Within GFN1-xTB (tight binding), Mo3AgS3 (P63/m) is found to have an elastic constant C11 of 2.80 GPa, an elastic constant C12 of 129.6 GPa, an elastic constant C13 of 56.60 GPa, an elastic constant C33 of 191.8 GPa and an elastic constant C44 of 6.67 GPa.
BiGa₂N₃ (P3m1, No. 156) was studied in GGA-PBE (remark: doubtful: the cell is unstable against strain in DFT), where its elastic constant C11 equals 114.0 GPa, its elastic constant C12 equals 187.7 GPa, its elastic constant C13 equals 52.26 GPa, its elastic constant C33 equals 164.1 GPa and its elastic constant C44 equals -337.9 GPa.
Within GGA-PBE, SnO (Fm-3m) (on the lattice of NiO) is found to have an elastic constant C11 of 1429 GPa, an elastic constant C12 of 533.4 GPa and an elastic constant C44 of -217.0 GPa.
Within DFT-LDA, B2 TiAu (Pm3̄m, No. 221) (remark: doubtful) is found to have an elastic constant C11 of 160.1 GPa, an elastic constant C12 of 181.5 GPa and an elastic constant C44 of 57.71 GPa.
LuPtCd₂ (P4/mmm, No. 123) was studied in PET-OMat-S (machine-learned potential), where its elastic constant C11 equals 109.7 GPa, its elastic constant C12 equals 117.2 GPa, its elastic constant C13 equals 52.16 GPa, its elastic constant C33 equals 117.4 GPa and its elastic constant C44 equals 26.50 GPa.
BaMnS₃ (P6₃/mmc, No. 194) was studied in PET-OMat-S (machine-learned potential), where its elastic constant C11 equals 80.39 GPa, its elastic constant C12 equals 32.69 GPa, its elastic constant C13 equals 22.70 GPa, its elastic constant C33 equals 58.70 GPa and its elastic constant C44 equals -1.55 GPa.
Mo (Fm3̄m, No. 225) was studied in r2SCAN+rVV10 (remark: doubtful: the cell is unstable against strain in DFT), where its elastic constant C11 equals 96.55 GPa, its elastic constant C12 equals 338.6 GPa and its elastic constant C44 equals -27.67 GPa.
ScAl₃C₃ (P6̄m2, No. 187) was studied in PET-OMat-S (machine-learned potential), where its elastic constant C11 equals 233.9 GPa, its elastic constant C12 equals 127.0 GPa, its elastic constant C13 equals 39.95 GPa, its elastic constant C33 equals 252.2 GPa and its elastic constant C44 equals -18.06 GPa.